First-principles data

Formula & System & Method & Remark & Final-state energy with products adsorbed, relative to reactants at infinite separation [eV] \\
\hline
amorphous HfO$_2$ with 6.7 OH per 100 Å² of surface & reaction HfCl4 → HfCl3* + Cl* at a full inhibitor layer of butyltrihydroxysilane (bound by Si(nBu)(OH)3 + OH* → SiC4H11O3* + H2O; 4.2 per nm²), less one molecule per cell,, 1.19 nm² supercell & ωB97M-V//r²SCAN+rVV10 & not checked against measurements; one patch of a glass that a learned potential made; other bonds change too; the inhibitors move aside, over an unknown barrier; the reference layer relaxed to a lower form & -2.03 \\